Simulation summary

A recoil event initiated on the sulfur sublattice of tungsten disulphide (2H polytype, bonded to 3 W, 168-atom cell at 0 K, at r2SCAN+rVV10's lattice, kicked about 3° off [11-20], 47° from pointing at a bonded neighbour, on a line that passes 0.2 Å from the S atom 3.2 Å ahead, one trajectory after a recoil of 24.8 eV) was studied in r2SCAN molecular dynamics, where its recoil atom displacement after 3.71 fs equals 0.45 Å, its recoil atom displacement after 5.62 fs equals 0.67 Å, its recoil atom displacement after 8.64 fs equals 1.00 Å, its recoil atom displacement after 11.93 fs equals 1.33 Å, its recoil atom displacement after 18.27 fs equals 1.85 Å and its recoil atom displacement after 26.46 fs equals 2.19 Å.
Within r²SCAN, a platinum atom occupying an aluminum lattice site in GaAl$_3$P$_4$ in P$\bar{4}$3m, cubic (an ordered alloy) (remark: this charge state isn't settled) is found to have a platinum Bader net charge at a total defect charge of +1 of -0.25 e, a platinum Bader net charge at a total defect charge of 0 of -0.26 e and a platinum Bader net charge at a total defect charge of -1 of -0.30 e.
Within PBEsol ΔSCF on r2SCAN+rVV10 geometries, a surface Ti atom (bonded to 2 F and 4 O, and to O of the adsorbate; 1.5 Å below the adsorbate-free surface's top heavy atom) beside intact adsorbed HCOOH on fluorinated anatase TiO$_2$(101) surface holding 5.2 bridging and 5.2 terminal F per nm² (coverage 0.86 per nm²) (remark: its lab check passed, but had no case like this; less sure for a transition metal in a compound) is found to have a Ti 2p3/2 BE shift from the substrate signal of 0.73 eV.
Within ωB97M-V/SMD//B3LYP-D4, the aqueous cleavage of the Si-O bond of Si(OSiH3)2(O⁻)-OSiH3 (a cluster model of SiO2 in an alkali) by acid hydrolysis with H3O⁺ (3 further explicit waters, etchant at 1 mol/L, associative path) (remark: this method missed its lab check; in ωB97M-V/SMD it lies below a neighboring minimum, so is no barrier from that side) is found to have a ΔG$_{TS1}$ relative to the sum of the isolated reactants (Si–O bond making, T = 25 °C) of -17.8 kJ mol⁻¹, a Gibbs free energy change from the isolated reactants to the second transition state (hydrogen transfer) at 25 °C of 6.9 kJ mol⁻¹ and a G$_{rel}$ of the 3rd TS (H transfer, T = 25 °C, zero at separated reactants) of 6.4 kJ mol⁻¹.
Within r²SCAN, a Zn atom (bonded to 5 O; 3.46 Å from the defect) at interstitial H (charge -1; as H on metal; nearest metals In at 1.9 Å, In at 2.0 Å, In at 2.2 Å, In at 3.0 Å and Zn at 3.3 Å) in amorphous InZnO_x (In/Zn = 2/1) (remark: such values missed their lab check; a learned potential made the glass; usually not the lowest form at this charge; includes a lasting rearrangement of the glass) is found to have a ⁶⁷Zn quadrupolar coupling constant C_Q of 9.6 MHz and an EFG asymmetry parameter η of 0.81.
Within r²SCAN, CuPd in Pm$\bar{3}$m, cubic (in tension along [100], other stresses relaxed) is found to have a small-strain Young's modulus of 58 GPa.
Within r2SCAN+rVV10, the band of the C-H stretch of CH3 bonded to N (the lower in wavenumber of 2 such; one mode per cell) at the reacting site after the step La-O-H* + Hf(NMe2)4 → La-O-Hf(NMe2)3* + HNMe2 (earlier: LaCp3 binds at O-H and loses Cp as CpH, then H2O replaces the grafted group's Cp with OH, releasing CpH (twice)) on α-cristobalite SiO2(101) with 4.9 single silanols per nm² (1.6 nm² cell) (remark: not checked against measurements; other bonds also changed, which the equation doesn't show; the product may have lower forms) is found to have an absolute IR intensity A per cell (E-field perpendicular to the surface) of 0.2 km/mol.
Within LC-ωPBE-D3(BJ)/SMD//B3LYP-D4, Hf–O rupture in Hf(OH)$_3$–OTi(OH)$_3$ by O–O-retaining H$_2$O$_2$ in aqueous medium (cluster model, doped or mixed HfO$_2$) (3 further explicit waters, etchant at 1 mol/L, a path on which the metal first binds the new group) (remark: this method missed its lab check; includes the metal's uptake of water; the metal may hold too few waters; forms with a further bridge, which can be much lower, were left out) is found to have a ΔG$_{TS1}$ relative to the sum of the isolated reactants (Hf–O bond making, T = 25 °C) of -16.5 kJ mol⁻¹, a free-energy difference at 25 °C (first intermediate, with the bond intact and a non-water entering group attached to the metal, minus separated reactants) of -41.1 kJ mol⁻¹, a Gibbs free energy change from the isolated reactants to the second transition state (hydrogen transfer) at 25 °C of -39.2 kJ mol⁻¹, a relative free energy of the bond-intact second intermediate bearing a new non-aqua ligand on the metal (25 °C, sum of isolated reactants set to zero) of -53.8 kJ mol⁻¹ and a free energy at 25 °C of the third activated complex (2 hydrogen transfers) with the separated reactants taken as zero of -15.1 kJ mol⁻¹.
The band of the rock of NH2 bonded to two Mo (one mode per cell) at the reacting site before the step NH2* → NH* + H* (earlier: NH2 is adsorbed alone) on bare Mo(110) (1.1 nm² cell) was studied in r2SCAN+rVV10 (remark: not checked against measurements), where its absolute IR intensity A per cell (E-field perpendicular to the surface) equals 0.0 km/mol.
single Cu atom on free-standing monolayer 1H-WSe$_2$ with a V_WSe6 vacancy complex (one W and its six Se neighbours missing) (at its deepest site) was studied in r2SCAN+rVV10, where its absolute out-of-plane displacement from the sheet mid-plane equals 0.00 Å, its q$_{Bader}$(Cu) equals -0.04 e, its m$_{Hirshfeld}$(Cu) equals 0.19 μB, its total magnetic moment equals 5 μB and its shortest Cu–W interatomic distance equals 2.82 Å.
Within HSE06 ΔSCF on r2SCAN geometries, a Ga atom (neighbours O at 1.84, 1.88, 1.88 and 1.91 Å; nearest metal In at 3.17 Å) in amorphous InGaO_x (In/Ga = 2/1) (defect-free, quenched sample 6) (remark: not checked against measurements; a learned potential made the glass) is found to have a XPS chemical shift ΔE$_b$ of the Ga 2p level relative to its mean in the defect-free film of 0.02 eV.
Within r2SCAN ΔSCF, an O atom (neighbours In at 2.04 Å (which has 5 O), In at 2.07 Å (5 O), In at 2.13 Å (5 O); 3.8 Å from the defect) at an O vacancy with one H 2.2 Å away (charge -1; as H on metal; the missing O was bonded to 1 In, 1 Ga and 2 Zn; the metals nearest to the vacant site are Zn at 1.4 Å, Ga at 1.5 Å, Zn at 2.0 Å, In at 2.4 Å and Zn at 3.4 Å) in amorphous InGaZnO_x (In/Ga/Zn molar ratio 4/2/3) (remark: not checked against measurements; a learned potential made the glass; it may ionize in a larger cell; metals trap two of the electrons, and in HSE06 such forms are almost never as stable as charge +1; without the cell's charged background, about 0.2 eV higher per unit of positive charge) is found to have a XPS chemical shift ΔE$_b$ of the O 1s level relative to its mean in the defect-free film of -0.28 eV.
Within r2SCAN+rVV10, the reaction Ge-Se + HCl → Ge-Cl + H-Se of one molecule with one Ge-Se bond in amorphous GeSe (at one 2.41 Å bond picked for a low transition state, with the attacked Ge bonded to 1 Se and 3 Ge, and the leaving Se to 2 Ge at an angle of 113° to the bond) (remark: a learned potential made the glass) is found to have a ZPE correction to the energy of the unreacted molecule next to the bond (relative to the free gas and bare glass) of 0.04 eV.
Within r2SCAN+rVV10 with HSE06 band edges, a bismuth atom occupying a sulfur lattice site in B1 lead sulphide (with the pure elements as reservoirs) (remark: not checked against measurements) is found to have an E$_{form}$ (E$_F$ at midgap) of 2.42 eV and a ground-state defect charge for E$_F$ − E$_V$ = E$_g$/2 of -1 e.
An O atom (bonded to 1 In and 2 Ga; 2.67 Å from the defect) (the lower in coupling of 2 such) at interstitial H (charge +1; as a hydroxyl; nearest metals Ga at 2.4 Å, Ga at 2.5 Å, In at 2.5 Å, Ga at 2.7 Å and Ga at 3.3 Å) in amorphous In-Ga oxide (In:Ga = 1:5) was studied in HSE06 on r2SCAN geometries (remark: such values missed their lab check; a learned potential made the glass), where its ¹⁷O quadrupolar coupling constant C_Q equals 6.17 MHz.
GaN(10$\bar{1}$0) with one F on each top Ga and one H on each top N, after 6.1 N per nm² are each replaced by 3 F (0.99 nm² cell) was studied in r2SCAN+rVV10, where its ⟨q$_{Bader}$⟩ before modification, lifted surface Ga bonded to 4 added F equals 1.80 e, its final mean Bader charge on lifted surface Ga with 4 bonds to added F equals 2.08 e, its mean intact Ga–N back-bond length prior to modification for a raised surface Ga atom that binds 4 added F equals 1.939 Å and its average post-modification Ga–N bond distance over the unbroken backbonds of lifted surface Ga coordinated to 4 added F equals 1.937 Å.
Within HSE, the silicon–oxygen complex (Si$_{\mathrm{C}}$–O$_{\mathrm{i}}$) in 4H-silicon carbide in P6$_3$mc, hexagonal (in its lowest form at each charge) (remark: its two charges lie on unlike sites or axes; not checked against measurements) is found to have a thermodynamic transition level ε(+2/0) relative to the valence band maximum at a hydrostatic volumetric strain of -1.5% of 1.430 eV, a thermodynamic transition level ε(+2/0) relative to the valence band maximum at a hydrostatic volumetric strain of +1.5% of 1.308 eV, a Fermi level above E$_V$ at which the stable charge state changes between +2 and 0, with -2% biaxial strain in the (001) plane of 1.609 eV, a (+2/0) charge transition level above the VBM at -1% strain under uniaxial stress along [100], most favorable defect orientation of 1.423 eV and a (+2/0) charge transition level above the VBM at +1% strain under uniaxial stress along [100], most favorable defect orientation of 1.296 eV.
Within HSE06 on r2SCAN+rVV10 geometries, Ce-doped monoclinic HfO$_2$ (P21/c) with 6.25% of cation sites substituted (clamped to the polar phase's (001) plane at +3% biaxial strain, in its own lowest orientation, one quasi-random Hf30Ce2O64 cell) (remark: not checked against measurements) is found to have a film energy relative to the polar orthorhombic phase (Pca2_1) film of -114.1 meV per formula unit.
Within RPBE on r2SCAN geometries, vacancy-assisted molybdenum migration in iridium monosilicide in Pnma, orthorhombic (on Ir's site, paired with a vacancy of Ir, axes b < a < c) (remark: not checked against measurements) is found to have an impurity–vacancy binding energy (positive if attractive) of 0.11 eV.
Within BEEF-vdW on rev-vdW-DF2 geometries, an ordered monolayer of the phosphonic acid C8H19O3P (R-PO(OH)2 → RPO3H* + ½ H2, R = octyl) on adsorbate-free Cu(110) surface (3.19 molecules per nm², 2 per cell) (remark: this kind of calculation missed its lab check; such changes were mostly too negative; a thicker slab binds a little more weakly) is found to have an overlayer-induced change in work function ΔW of -0.99 eV.
Within r2SCAN + Landauer transport, the (31-43) twin boundary in WC-type TaN (remark: this method missed its lab check on pure metals' clean boundaries; a lower structure may exist; sensitive to the cell, as the crystal has few channels) is found to have an ASR (area-specific resistance) of 82.9 fΩ m², a ⟨R⟩, average electron reflection probability of 72.3 % and a Landauer G/A of 0.008724 ×10¹⁵ S/m².
an O vacancy with added N near the interface of amorphous SiO2 on amorphous InGaZnO4 (0.8 Å into the amorphous InGaZnO4 from interface 1) was studied in HISS (remark: one site in one model; shallow levels aren't counted; includes a wider rearrangement of the stack; a more oxidized form may be more stable), where its most stable defect charge state with the Fermi energy at the amorphous InGaZnO$_4$ valence-band edge equals 5 e.
Within PBEsol on r2SCAN+rVV10 geometries, a substrate-free ZrO$_2$ film 6 cation layers thick, cut parallel to the (111) plane of the monoclinic P21/c crystal (bare, doped with 2 Gd for Zr and 1 O vacancy per 49 Å² cell, dopants in the outermost cation layer) (remark: not checked against measurements) is found to have an energy of solution of bixbyite Gd$_2$O$_3$ with formation of monoclinic ZrO$_2$ of -0.272 eV per Gd and a change in vacuum-level discontinuity on dopant incorporation (surface near the dopants minus remote surface) of -0.28 eV.
An O atom (bonded to 2 In and 1 Ga; 2.13 Å from the defect) at an O vacancy with one H 4.3 Å away (charge +1; as H on metal; the missing O was bonded to 1 In and 2 Ga; the metals nearest to the vacant site are Ga at 1.9 Å, In at 2.0 Å, Ga at 2.3 Å, In at 2.9 Å and Ga at 3.5 Å) in amorphous InGaO_x (In/Ga = 1/2) was studied in LAK on r2SCAN geometries (remark: such values missed their lab check; a learned potential made the glass), where its ¹⁷O quadrupolar coupling constant C_Q equals 3.67 MHz.